4H-carborundum [P6$_{3}$mc, hexagonal], started as P63mc (form 1) by GGA-PBE => formation enthalpy -0.27 eV/atom [observed: formation enthalpy = -66.6 kJ/mol (4H)]
Co1 Ge1 W1 [P$\bar{6}$2m, hexagonal], -2% biaxial strain in the (10-10) plane by PET-OMat-S (machine-learned potential) => average volume per atom 13.3 A^3/atom
Al8 Fe4 Y1 [I4/mmm, tetragonal], +1.6% biaxial strain in the (001) plane by PET-OMat-S (machine-learned potential) => strain energy 6.919 meV per atom, average in-plane stress (σ$_{xx}$ + σ$_{yy}$)/2 (tensile > 0) 4.584 GPa
ordered MnGa$_{0.75}$Al$_{0.25}$ [Pmmm, orthorhombic] by rSCAN (remark: doubtful: it includes the strain energy of another functional's geometry) => formation enthalpy -0.24 eV/atom
barium ferroniobate [P4/mmm, tetragonal], -3% biaxial strain in the (001) plane by LDA+U (remark: not the ground state; doubtful) => strain energy 29.87 meV per atom, average in-plane stress (σ$_{xx}$ + σ$_{yy}$)/2 (tensile > 0) -12.48 GPa
Zn3SSe2 [Immm] by PET-MAD-S 1.6 (machine-learned potential) => formation enthalpy -0.59 eV/atom
N3 Nb2 Ta1 [Cm, monoclinic] by PET-OMat-S+D3(BJ) (machine-learned potential) => formation enthalpy -1.24 eV/atom
GeSnCl4 [C2/m] by WC => electron band mass 0.57 m₀
Co1 Si1 Ti1 [P$\bar{6}$2m, hexagonal], +1% biaxial strain in the (0001) plane by GGA-PBE => out-of-plane strain normal to (0001) -0.962 %
Na3H6TaO7 [R3], +1.6% biaxial strain in the (0001) plane by DFT-LDA => electron band mass 0.54 m₀
Al1 La2 O6 Ru1 [P4/mmm, tetragonal], at 4.5 GPa by r2SCAN+rVV10 => total magnetic moment per atom 0.10 μ_B/atom
anatase titanium(IV) oxide [I4$_{1}$/amd, tetragonal], +1.5% shear strain between [100] and [001] by GGA-PBEsol => average nearest-neighbor distance ⟨d$_{NN}$⟩ 1.929 Å, smallest first-neighbour distance of titanium 1.928 Å, distance from titanium to the furthest atom in its first coordination sphere 1.985 Å
Cr3 F12 K2 Li1 [R$\bar{3}$m, rhombohedral] by PBE+U => total magnetic moment per atom 0.50 μ_B/atom
ordered Zn$_{0.5}$Cd$_{0.5}$O [P4/mmm, tetragonal], +3.6% biaxial strain in the (100) plane, other dimensions held by MACE-MPA-0 (machine-learned potential) => lowest Γ-point phonon frequency excluding acoustic modes (imaginary reported as negative) -168.4 cm-1
rhombohedral lanthanum aluminium oxide by GGA-PBEsol => ε$_{s}$ 26.6 [observed: static permittivity = 24 (rhombohedral perovskite, approximate value)]
C1 Mn3 Ni1 Pr1 [P6/mmm, hexagonal] by GGA-PBE => formation enthalpy -0.01 eV/atom
lithium bismuthate [R$\bar{3}$c, rhombohedral], on the lattice of LiNbO3 by GGA-PBE => calculated lowest direct bandgap 1.378 eV [observed: unstrained LiBiO3 (Pccn): optical gap = 1.8 eV (diffuse reflectance)]
Li3ScGa2S6, sheet by PET-OMat-S (machine-learned potential) => average in-plane Young's modulus Y$_{2D}$ 18.72 N/m
Ir1 Pd2 Pt1 Si4 [Pm, monoclinic] by DFT-LDA => DOS within ~0.2 eV of E$_{F}$ 0.227 states/eV per atom
Al1 Ga1 In4 S3 Se3 [Cm, monoclinic], +2% biaxial strain in the (001) plane by PBE+D3(BJ) => lattice constant a 11.51 Å, b-axis length 3.981 Å, lattice parameter c 13.16 Å, density 5.233 g/cm³, average nearest-neighbor distance ⟨d$_{NN}$⟩ 2.557 Å, smallest first-neighbour distance of selenium 2.642 Å
ordered Mg$_{0.5}$Cd$_{0.5}$S$_{0.5}$Te$_{0.5}$ [P3m1, trigonal], +1% biaxial strain in the (0001) plane by PBE+D3(BJ) => lowest Γ-point phonon frequency excluding acoustic modes (imaginary reported as negative) 39.08 cm-1
ordered GaP$_{0.375}$As$_{0.625}$ [P2, monoclinic] by MACE-MPA-0+D3(BJ) (machine-learned potential) => formation enthalpy -0.35 eV/atom
Hf2 S6 Zr1 [P$\bar{3}$m1, trigonal], +3% shear strain between [11-20] and [1-100] by PBE+D3(BJ) => calculated lowest direct bandgap 1.309 eV
InGaAl2Sb4 [Pm], -1% uniaxial strain along [001] by GGA-PBEsol => strain energy 0.686 meV per atom, uniaxial stress (+ tensile, − compressive) -0.706 GPa
ordered Ta$_{0.25}$Nb$_{0.75}$As$_{0.25}$P$_{0.75}$ [Pmm2, orthorhombic], -1.5% uniaxial strain along [100] by GGA-PBEsol => average volume per atom 15.8 A^3/atom
Bi3 Sb1 Te6, 2D sheet by HSE => EA 4.28 eV
Cu1 In1 O3 [R3m, rhombohedral], -2.4% uniaxial strain along [0001] by GGA-PBEsol => average lateral strain 0.936 %
Mo3 Re1 S5 Se3 [P3m1, trigonal], +2.4% uniaxial strain along [11-20], other dimensions held by r2SCAN+D3(BJ) => DOS within ~0.4 eV of E$_{F}$ 0.298 states/eV per atom, strain energy 4.714 meV per atom, uniaxial stress (+ tensile, − compressive) 3.142 GPa
Au1 Ga1 Se1 Te1 [R3m, rhombohedral] by AM05 => average volume per atom 28.2 A^3/atom
B2 ScRu, +2% biaxial strain in the (111) plane by GGA-PBEsol => lowest Γ-point phonon frequency excluding acoustic modes (imaginary reported as negative) 207.5 cm-1
Al2 N1 P1 [P3m1, trigonal], +0.75% biaxial strain in the (0001) plane by GGA-PBE => out-of-plane strain normal to (0001) -0.369 %
Cu1 O2 Zn1 [P3m1, trigonal] by MACE-MPA-0 (machine-learned potential) => formation enthalpy -1.04 eV/atom